formula & symmetry & system & theory & remark & result \\
\hline
Al8Mo3 & C2/m & interstitial molybdenum (Mo(i)), non-split, open-site interstitial, lowest E_f of those found, lattice angle β of 101° & PBEsol + dilute-defect thermodynamics & not checked against measurements & effective (Arrhenius) formation energy at 300 °C (stoichiometric crystal) 5.58 eV; effective (Arrhenius) formation energy at 300 °C (0.2 at.% excess Al) 6.92 eV; effective (Arrhenius) formation energy at 300 °C (0.2 at.% excess Mo) 4.34 eV \\
Al3Y & P63/mmc & aluminum vacancy (V(Al)) & RPBE + dilute-defect thermodynamics & the same calculation in r2SCAN missed its lab check on diffusion in compounds & effective (Arrhenius) formation energy at 300 °C (stoichiometric crystal) 1.44 eV; effective (Arrhenius) formation energy at 300 °C (0.2 at.% excess Al) 1.80 eV; effective (Arrhenius) formation energy at 300 °C (0.2 at.% excess Y) 0.79 eV \\
niobium disilicide & P6222 & niobium vacancy (V(Nb)) & r2SCAN + dilute-defect thermodynamics & this method missed its lab check on diffusion in compounds & effective (Arrhenius) formation energy at 300 °C (stoichiometric crystal) 2.41 eV; effective (Arrhenius) formation energy at 300 °C (0.2 at.% excess Nb) 4.77 eV; effective (Arrhenius) formation energy at 300 °C (0.2 at.% excess Si) 0.18 eV \\
Al4Ca & I4/mmm & aluminum vacancy (V(Al)), site of multiplicity 4 and symmetry -4m2 & PBEsol + dilute-defect thermodynamics & the same calculation in r2SCAN missed its lab check on diffusion in compounds & effective (Arrhenius) formation energy at 300 °C (stoichiometric crystal) 0.50 eV; effective (Arrhenius) formation energy at 300 °C (0.2 at.% excess Al) 0.60 eV; effective (Arrhenius) formation energy at 300 °C (0.2 at.% excess Ca) -0.01 eV \\
Mo3Al & Pm-3n & interstitial Mo, in an open site, not as a dumbbell, lowest such form found & r2SCAN + dilute-defect thermodynamics & not checked against measurements & effective (Arrhenius) formation energy at 300 °C (stoichiometric crystal) 7.68 eV; effective (Arrhenius) formation energy at 300 °C (0.2 at.% excess Al) 8.02 eV; effective (Arrhenius) formation energy at 300 °C (0.2 at.% excess Mo) 7.34 eV \\
HfSi & Pnma & Si vacancy & r2SCAN + dilute-defect thermodynamics & this method missed its lab check on diffusion in compounds & effective (Arrhenius) formation energy at 300 °C (stoichiometric crystal) 2.26 eV; effective (Arrhenius) formation energy at 300 °C (0.2 at.% excess Hf) 0.00 eV; effective (Arrhenius) formation energy at 300 °C (0.2 at.% excess Si) 3.99 eV \\
dizirconium silicide & I4/mcm & interstitial silicon (Si(i)), most favourable hollow-site position identified, excluding dumbbell configurations & RPBE + dilute-defect thermodynamics & not checked against measurements & effective (Arrhenius) formation energy at 300 °C (stoichiometric crystal) 3.73 eV; effective (Arrhenius) formation energy at 300 °C (0.2 at.% excess Si) 2.19 eV; effective (Arrhenius) formation energy at 300 °C (0.2 at.% excess Zr) 5.85 eV \\
diplatinum silicide & I4/mmm & silicon on the platinum site (Si(Pt)) & RPBE + dilute-defect thermodynamics & not checked against measurements & effective (Arrhenius) formation energy at 300 °C (stoichiometric crystal) 2.63 eV; effective (Arrhenius) formation energy at 300 °C (0.2 at.% excess Pt) 4.20 eV; effective (Arrhenius) formation energy at 300 °C (0.2 at.% excess Si) -0.03 eV \\
platinum dialuminide & Fm-3m & interstitial platinum (Pt(i)), most favourable hollow-site position identified, excluding dumbbell configurations & PBEsol + dilute-defect thermodynamics & not checked against measurements & effective (Arrhenius) formation energy at 300 °C (stoichiometric crystal) 0.36 eV; effective (Arrhenius) formation energy at 300 °C (0.2 at.% excess Al) 1.08 eV; effective (Arrhenius) formation energy at 300 °C (0.2 at.% excess Pt) 0.00 eV \\
cobalt monosilicide & P213 & interstitial silicon (Si(i)), most favourable hollow-site position identified, excluding dumbbell configurations & r2SCAN + dilute-defect thermodynamics & not checked against measurements & effective (Arrhenius) formation energy at 300 °C (stoichiometric crystal) 7.00 eV; effective (Arrhenius) formation energy at 300 °C (0.2 at.% excess Co) 7.55 eV; effective (Arrhenius) formation energy at 300 °C (0.2 at.% excess Si) 5.89 eV \\
Al2Sc & Fd-3m & interstitial aluminum (Al(i)), two Al atoms sharing one Al site, pair axis roughly ∥ ⟨01-1⟩ & PBEsol + dilute-defect thermodynamics & not checked against measurements & effective (Arrhenius) formation energy at 300 °C (stoichiometric crystal) 3.77 eV; effective (Arrhenius) formation energy at 300 °C (0.2 at.% excess Al) 3.29 eV; effective (Arrhenius) formation energy at 300 °C (0.2 at.% excess Sc) 4.24 eV \\
trinickel silicide & Pm-3m & nickel vacancy (V(Ni)) & RPBE + dilute-defect thermodynamics & the same calculation in r2SCAN missed its lab check on diffusion in compounds; uses lower magnetic states in which it wasn't relaxed & effective (Arrhenius) formation energy at 300 °C (stoichiometric crystal) 1.33 eV; effective (Arrhenius) formation energy at 300 °C (0.2 at.% excess Ni) 1.59 eV; effective (Arrhenius) formation energy at 300 °C (0.2 at.% excess Si) 1.07 eV \\
Mo3Si & Pm-3n & Si on Mo's site & RPBE + dilute-defect thermodynamics & not checked against measurements & effective (Arrhenius) formation energy at 300 °C (stoichiometric crystal) 1.71 eV; effective (Arrhenius) formation energy at 300 °C (0.2 at.% excess Mo) 3.42 eV; effective (Arrhenius) formation energy at 300 °C (0.2 at.% excess Si) 0.00 eV \\
scandium trialuminide & Pm-3m & scandium on the aluminum site (Sc(Al)) & PBEsol + dilute-defect thermodynamics & not checked against measurements & effective (Arrhenius) formation energy at 300 °C (stoichiometric crystal) 1.65 eV; effective (Arrhenius) formation energy at 300 °C (0.2 at.% excess Al) 3.36 eV; effective (Arrhenius) formation energy at 300 °C (0.2 at.% excess Sc) 0.00 eV \\
CuAl2 & I4/mcm & interstitial Cu, in an open site, not as a dumbbell, lowest such form found & r2SCAN + dilute-defect thermodynamics & not checked against measurements & effective (Arrhenius) formation energy at 300 °C (stoichiometric crystal) 1.23 eV; effective (Arrhenius) formation energy at 300 °C (0.2 at.% excess Al) 1.68 eV; effective (Arrhenius) formation energy at 300 °C (0.2 at.% excess Cu) 0.77 eV \\
Al3Ni & Pnma & Al on Ni's site & RPBE + dilute-defect thermodynamics & not checked against measurements & effective (Arrhenius) formation energy at 300 °C (stoichiometric crystal) 1.47 eV; effective (Arrhenius) formation energy at 300 °C (0.2 at.% excess Al) 0.17 eV; effective (Arrhenius) formation energy at 300 °C (0.2 at.% excess Ni) 2.44 eV \\
Ni2Al3 & P-3m1 & aluminum on the nickel site (Al(Ni)) & r2SCAN + dilute-defect thermodynamics & not checked against measurements & effective (Arrhenius) formation energy at 300 °C (stoichiometric crystal) 0.56 eV; effective (Arrhenius) formation energy at 300 °C (0.2 at.% excess Al) 0.00 eV; effective (Arrhenius) formation energy at 300 °C (0.2 at.% excess Ni) 1.51 eV \\
zirconium trialuminide & I4/mmm & interstitial zirconium (Zr(i)), Al3Zr-type (D0_23), interstitial void site, not a split interstitial, lowest-energy configuration found & r2SCAN + dilute-defect thermodynamics & not checked against measurements & effective (Arrhenius) formation energy at 300 °C (stoichiometric crystal) 3.71 eV; effective (Arrhenius) formation energy at 300 °C (0.2 at.% excess Al) 5.29 eV; effective (Arrhenius) formation energy at 300 °C (0.2 at.% excess Zr) 2.47 eV \\
Ti5Si3 & P63/mcm & Ti on Si's site paired with interstitial Si, lowest such form found & PBEsol + dilute-defect thermodynamics & not checked against measurements & effective (Arrhenius) formation energy at 300 °C (stoichiometric crystal) 2.45 eV; effective (Arrhenius) formation energy at 300 °C (0.2 at.% excess Si) 3.32 eV; effective (Arrhenius) formation energy at 300 °C (0.2 at.% excess Ti) 1.91 eV \\
HfAl & Cmcm & aluminum vacancy (V(Al)) & r2SCAN + dilute-defect thermodynamics & this method missed its lab check on diffusion in compounds & effective (Arrhenius) formation energy at 300 °C (stoichiometric crystal) 2.27 eV; effective (Arrhenius) formation energy at 300 °C (0.2 at.% excess Al) 2.94 eV; effective (Arrhenius) formation energy at 300 °C (0.2 at.% excess Hf) 1.60 eV \\
Al3Ta & I4/mmm & Ta on Al's site paired with interstitial Al, lowest such form found, D022 structure & PBEsol + dilute-defect thermodynamics & not checked against measurements & effective (Arrhenius) formation energy at 300 °C (stoichiometric crystal) 5.84 eV; effective (Arrhenius) formation energy at 300 °C (0.2 at.% excess Al) 7.13 eV; effective (Arrhenius) formation energy at 300 °C (0.2 at.% excess Ta) 4.87 eV \\
zirconium monosilicide & Cmcm & interstitial silicon (Si(i)), most favourable hollow-site position identified, excluding dumbbell configurations & r2SCAN + dilute-defect thermodynamics & not checked against measurements & effective (Arrhenius) formation energy at 300 °C (stoichiometric crystal) 4.68 eV; effective (Arrhenius) formation energy at 300 °C (0.2 at.% excess Si) 3.03 eV; effective (Arrhenius) formation energy at 300 °C (0.2 at.% excess Zr) 6.95 eV \\
Al2Ti & Cmmm & interstitial Al, Al-Al dumbbell on Al's site, oriented about ⟨100⟩, with the a axis shorter than b & RPBE + dilute-defect thermodynamics & not checked against measurements & effective (Arrhenius) formation energy at 300 °C (stoichiometric crystal) 3.60 eV; effective (Arrhenius) formation energy at 300 °C (0.2 at.% excess Al) 3.24 eV; effective (Arrhenius) formation energy at 300 °C (0.2 at.% excess Ti) 3.96 eV \\
dinickel silicide & Pnma & silicon on the nickel site (Si(Ni)), multiplicity 4, point symmetry .m., most stable such form found & PBEsol + dilute-defect thermodynamics & not checked against measurements & effective (Arrhenius) formation energy at 300 °C (stoichiometric crystal) 2.33 eV; effective (Arrhenius) formation energy at 300 °C (0.2 at.% excess Ni) 3.24 eV; effective (Arrhenius) formation energy at 300 °C (0.2 at.% excess Si) -0.06 eV \\